Simulation summary

## simple cubic Sb
LDA results
⟨v_F⟩: 16.34 10⁵ m/s

## TaWCN in P3m1
PBE results
remark: doubtful
⟨v_F⟩: 4.267 10⁵ m/s

## hcp Ni in P63/mmc
LDA results
remark: doubtful
⟨v_F⟩: 1.903 10⁵ m/s

## AuAgPdSn in P3m1, at the lattice parameters of AuCuPdSn
PBEsol results
remark: doubtful
⟨v_F⟩: 7.646 10⁵ m/s

## Ti2Se in P-3m1
LDA results
⟨v_F⟩: 1.906 10⁵ m/s

## CuNi in P-6m2, on the lattice of PdNi
r²SCAN results
⟨v_F⟩: 3.434 10⁵ m/s
highest spin magnetic moment among all atomic sites: 0.555 μ_B

## AgIn in P3m1, uniaxial ε_[0001] = +1.6%, ε_⊥ = 0
revPBE results
⟨v_F⟩: 9.266 10⁵ m/s

## LuIn3 in Pm-3m, -2.4% (001) biaxial strain
PBE+D3 results
remark: doubtful
⟨v_F⟩: 7.172 10⁵ m/s